Calculated properties

perturbation theory (r2SCAN) predicts that hexagonal YGaO3 (P63cm) has a high-frequency dielectric constant ε∞ used in the AMSET calculation of 3.9.
perturbation theory (r2SCAN) predicts that GaAlSb₂ (R3m) has a high-frequency dielectric constant ε∞ used in the AMSET calculation of 12.5.
r²SCAN gives Ba2InGaO5 (Imma) an ε_elec from r2SCAN of 3.96.
r²SCAN gives Y3Pd2In3 (P-62m) a ΔEf of -0.82 eV atom⁻¹.
r²SCAN gives Ti₂InN MAX phase a r2SCAN electron-phonon resistivity at room temperature in the lowest-resistivity direction, including any SOC correction of 32.76 μΩ cm.
r2SCAN+rVV10 gives CuRh2Se4 (Fd-3m) a charge-current spin polarization Pj (majority spin positive) of 0.00 %, a root-mean-square Fermi speed ⟨v_F²⟩^(1/2) of 1.87 10⁵ m/s, a lowest plasma frequency ωp along any direction of 1.93 eV, a ρλ figure of merit of 26.8 10⁻¹⁶ Ω m², a best-axis resistivity scaling figure of merit ρ0 × λ of 26.8 10⁻¹⁶ Ω m² and a ρλ along the worst axis of 26.8 10⁻¹⁶ Ω m².
r²SCAN gives HfNiBi (F4̄3m) a magnetization M of 0.00 μB/atom.
r²SCAN predicts that Zr₃AlC (Cmcm) has a modulus of rigidity (G) of 94 GPa and a Young's modulus (Y) of 229 GPa.
Boltzmann equation in r2SCAN predicts that BaAuO2 (C2/m) has a ratio of coherence conductivity κc to total lattice thermal conductivity κL at room temperature (BTE with the r2SCAN functional) of 5.07 %, a κL,max/κL,min at room temperature (r2SCAN, BTE) of 2.02, a minimum principal component of κph(300 K) from the BTE at the r²SCAN level of 2.57 W/mK, a mean relative phonon linewidth at room temperature (r2SCAN) of 3.2 % and a lattice thermal conductivity (κxx + κyy + κzz)/3 at room temperature in r2SCAN of 3.51 W/mK.
an independent-particle absorption spectrum (r2SCAN, shifted to HSE06's gap) gives Cs₂Te₂ (Pbam) (gap: HSE06, wavelength: 589, thickness: 500) a theoretical offset of the absorption edge above Eg of 0.43 eV, a RI at 589 nm of 2.60 and an optical anisotropy Δn (589 nm) of 0.799.
r2SCAN+rVV10 gives Zn₂TeS (I4̄2d) an atomic volume of 23.4 Å3/atom.
r2SCAN+rVV10 predicts that Cs2SnTe4 (Pnma) has a lattice contribution to the thermal conductivity along a at room temperature (Boltzmann transport, r2SCAN functional) of 0.30 W/mK, a lattice contribution to the thermal conductivity along b at room temperature (Boltzmann transport, r2SCAN meta-GGA) of 0.47 W/mK, a c-axis phonon thermal conductivity κph at room temperature (Boltzmann transport equation, r²SCAN meta-GGA) of 0.40 W/mK, a cutoff MFP giving half of the total lattice thermal conductivity at room temperature by the BTE with the r2SCAN meta-GGA of 8.9 nm, a mean κ_lat at room temperature with no phonon–isotope scattering (r2SCAN phonon BTE) of 0.39 W/mK and a four-phonon contribution to the total scattering rate of heat-carrying phonons at room temperature (BTE, r2SCAN) of 11.0 %.
linear response in r2SCAN predicts that NdRu2B2 (Fddd) has a total EPC strength of 0.48.
r²SCAN gives the (001) surface of HfZrC (Imma) a surface energy σ of 1.94 J m-2.
r²SCAN predicts that the Sc₂WO₆ (100) surface (P4₂/mnm) has a surface energy σ of 1.14 J m-2.
r2SCAN+rVV10 predicts that the Pb₃SnTe₄ (011̄8) surface (R3̄m) has an E_vac − E_VBM of 4.57 eV.
r²SCAN gives Ca3Ge3V2O12 (Ia-3d) (remark: the magnetic order is undecided) a largest atomic magnetic moment of 1.54 Bohr magnetons, a μ0M of 0.00 T and a FM stabilisation energy against the most favourable competing order of -1 meV per magnetic atom.
r²SCAN gives Cd₂OTe (I4̄2d) a ΔEf of -0.79 eV atom⁻¹.
r²SCAN predicts that CaNdAl₃O₇ (Cmm2) (remark: 4f moments left out) has a magnetization M of 0.00 μB/atom.
r²SCAN predicts that YFe10Si2 (C2/m) has an atomic volume of 12.9 Å3/atom.
HSE predicts that MgFeGaO₄ (P4₁22) has a theoretical Eg of 3.24 eV.
r2SCAN+U gives CuMnVO₄ (Cmcm) (gap: HSE06, wavelength: 589, thickness: 500) a theoretical Kane energy EP of the lowest direct interband transition of 0.07 eV.
r2SCAN+rVV10 predicts that the Na₂In₂GeS₆ (201) surface (Cc) (remark: perhaps lowered by a distortion) has a surface energy σ of 0.51 J m-2.
anisotropic Eliashberg theory in r2SCAN predicts that La4B2N5 (C2/m) has an anisotropic Eliashberg Tc (r2SCAN, with any spin-orbit correction) of 0.0 K.
r²SCAN gives the OsSi (110) surface (Pm3̄m) a surface energy σ of 1.89 J m-2.
r2SCAN+DMFT at 600 K with a fixed double counting predicts that ThHf2Co9 (R-3m) has a change in resistivity ρ on lowering the assumed scattering rate from Γ to Γ/10 of 63 %.
a photodiode's simulation (drift-diffusion, with HSE06's gap and carriers and r2SCAN+rVV10's spectrum) gives InSb3Se6 (P21/m) a photodiode cut-off frequency of 4.60 GHz, a bandwidth-efficiency product (BEP) of 3.83 GHz and a photocurrent density at saturation of 1170.3 A/cm².
r2SCAN+rVV10 gives HfGe2O6 (P-31m) a ΔEf of -2.54 eV atom⁻¹.
spin-polarised G0W0 from HSE06 predicts that ZrV2O6 (Cm) (start: HSE06) has a separation between the conduction band edge and the lowest unoccupied d level in G₀W₀ starting from HSE06 of 0.00 eV.
r2SCAN+DMFT at 600 K with no U on the anions predicts that Ti₃ON₃ (I4̄3m) has a DMFT optical spectral weight below 0.5 eV relative to band theory of 96 %, a light transmittance τv (metal film, thickness 10 nm, DMFT) of 70 %, a solar absorptance αs of a planar surface (DMFT) of 67.7 %, a DMFT absorption coefficient at 5000 nm of 16.3 per μm, a 5000 nm optical reflectivity within DMFT of 76 % and an Eg from paramagnetic DMFT optics of 0.0 eV.
r2SCAN+rVV10 gives the wurtzite-stannite Cu₂CdGeS₄ (010) surface (Pmn2₁) an E_vac − E_VBM of 5.28 eV.
r2SCAN+rVV10 gives the In₂Te (022̄1) surface (P3̄m1) a surface energy σ of 0.40 J m-2.